First-principles data

compound	symmetry	system	theory	result
γ-AlTi	No. 123	ε_[001] = -3%, uniaxial	PBEsol	DOS near E<sub>F</sub> (about ±0.2 eV) 0.895 states/eV per atom; average Fermi velocity 3.694 10⁵ m/s; strain energy per atom 4.283 meV per atom; stress along the uniaxial loading direction (positive for tension) -2.825 GPa
PtMoTa<sub>2</sub>	No. 225	-	LAK	DOS near E<sub>F</sub> (about ±0.2 eV) 0.933 states/eV per atom; average Fermi velocity 3.854 10⁵ m/s
Pt<sub>2</sub>Ta	No. 71	under 3 GPa pressure	HSEsol	DOS near E<sub>F</sub> (about ±0.2 eV) 0.396 states/eV per atom; average Fermi velocity 7.828 10⁵ m/s
ZnPdHfSi<sub>2</sub>	No. 119	-	r²SCAN	DOS near E<sub>F</sub> (about ±0.2 eV) 0.229 states/eV per atom; Drude plasma energy ħω_p averaged over directions 3.019 eV; intraband plasma energy for polarisation parallel to the basal plane 3.192 eV; free-carrier plasma energy in the c direction 2.639 eV; (ρλ)_avg over directions 31.15 10⁻¹⁶ Ω m²; ρλ perpendicular to the c-axis 27.80 10⁻¹⁶ Ω m²
Pt2AuZn	Pmm2	on the lattice of Pt2CuZn	HSE12	DOS near E<sub>F</sub> (about ±0.2 eV) 0.264 states/eV per atom; average Fermi velocity 9.957 10⁵ m/s
Sn<sub>2</sub>Pb<sub>2</sub>HgTe<sub>5</sub>	No. 44	-	HSE12	DOS near E<sub>F</sub> (about ±0.2 eV) 0.111 states/eV per atom
Mo<sub>3</sub>V<sub>2</sub>Nb	No. 12	-	WC	DOS near E<sub>F</sub> (about ±0.2 eV) 0.777 states/eV per atom
SrLaAgIn	F-43m	-	PBEsol	DOS near E<sub>F</sub> (about ±0.2 eV) 0.741 states/eV per atom; average Fermi velocity 4.048 10⁵ m/s; isotropic shear modulus μ (Hill approximation) 17.87 GPa; Hill-averaged Young's modulus 47.27 GPa; c<sub>11</sub> 57.05 GPa; c<sub>12</sub> 38.01 GPa